Computed values

| Formula | Case | Functional | Remark | net Mo growth per cycle at 100 °C [atoms/nm²] |
|---|---|---|---|---|
| thermal (plasma-free) ALD of Mo on Mo(110), Mo(PF₃)₆ + N₂H₄ chemistry | doses: 10 Pa for 2 s then 100 Pa for 10 s, with 5 s purges | a mean-field microkinetic model on r2SCAN+rVV10//rev-vdW-DF2 (worse than guessing on published processes) | this model missed its lab check; saturation is unsure, as dense layers rebuild the surface; no growth of Mo, with solid MoN favoured; that may be false, as this functional puts deposition too far uphill; not yet steady | 0.00 |